{"formula": "a-InGaO (In:Ga = 2:1)", "case": "In atom (bonded to 6 O; 3.62 Å from the defect) at an O vacancy holding one H (charge +1; as H on metal; the missing O was bonded to 4 In; nearest metals In at 2.2 Å, In at 2.2 Å, In at 2.4 Å, In at 2.6 Å and In at 3.6 Å)", "xc": "DFT (r2SCAN)", "remark": "such values missed their lab check, which had only other elements; a learned potential made the glass", "C_Q(¹¹⁵In) [MHz]": -158, "quadrupolar asymmetry": 0.71}
{"formula": "non-crystalline In–Ga–Zn oxide with [In]:[Ga]:[Zn] = 3:2:1", "case": "In atom (bonded to 5 O; 3.67 Å from the defect) at an O vacancy holding one H (charge -1; as H on metal; the missing O was bonded to 4 In; nearest metals In at 1.9 Å, In at 2.1 Å, In at 2.4 Å, In at 2.9 Å and Ga at 3.5 Å)", "xc": "HSE06 on r2SCAN geometries", "remark": "such values missed their lab check, which had only other elements; a learned potential made the glass; it may ionize in a larger cell; metals trap two of the electrons, and in HSE06 such forms are almost never as stable as charge +1", "C_Q(¹¹⁵In) [MHz]": 277}
{"formula": "amorphous In-Zn oxide (In:Zn = 2:1)", "case": "In atom (bonded to 6 O; 2.95 Å from the defect) at interstitial H (charge -1; as a hydroxyl; nearest metals Zn at 2.4 Å, Zn at 2.5 Å, Zn at 2.5 Å, Zn at 2.6 Å and In at 3.0 Å)", "xc": "DFT (r2SCAN)", "remark": "such values missed their lab check, which had only other elements; a learned potential made the glass; it may ionize in a larger cell; metals trap two of the electrons, and in HSE06 such forms are almost never as stable as charge +1", "C_Q(¹¹⁵In) [MHz]": -260, "quadrupolar asymmetry": 0.22}
{"formula": "non-crystalline In–Ga–Zn oxide with [In]:[Ga]:[Zn] = 10:1:1", "case": "In atom (bonded to 5 O; 3.83 Å from the defect) at interstitial H (charge +1; as a hydroxyl; nearest metals In at 2.8 Å, In at 2.9 Å, In at 2.9 Å, In at 3.0 Å and In at 3.0 Å)", "xc": "HSE06 on r2SCAN geometries", "remark": "such values missed their lab check, which had only other elements; a learned potential made the glass; includes a lasting rearrangement of the glass", "C_Q(¹¹⁵In) [MHz]": 273}